Formula; Case; Functional; Remark; Result
near-interface Ge vacancy in GeO₂/Ge(001); 7.9 Å into the Ge from interface 1, at a site bonded to 4 Ge; HISS; "one site in one model; one charge is only metastable; a nearby site is lower; a lower state of another sort isn't counted; not converged with the cell's size; the same calculation in HSE06 missed its lab check"; energy of the -3/-4 charge transition level above the valence-band maximum of germanium 1.19 eV
H interstitial near the Ge(001) interface with SiO₂; 1.0 Å into the amorphous SiO2 from interface 2, bonded to 1 O at charge +1, bonded to 1 O at charge -1; DFT (r2SCAN); "one site in one model; the H stays a proton, with its electrons on the stack's own atoms; the same calculation in HSE06 missed its lab check"; energy of the +1/0 charge transition level above the valence-band maximum of germanium 0.19 eV